tetragonal Ti2CuGa (space group P4/mmm, no. 123) was studied in PBEsol, where its stiffness matrix element C33 equals 188.5 GPa, its stiffness matrix element C44 equals 106.3 GPa, its direction-averaged Drude plasma frequency equals 4.142 eV, its ab-plane unscreened plasma frequency equals 4.478 eV, its Drude ħω_p (c-axis component) equals 3.373 eV and its ρ0λ averaged over transport directions equals 10.59 10⁻¹⁶ Ω m².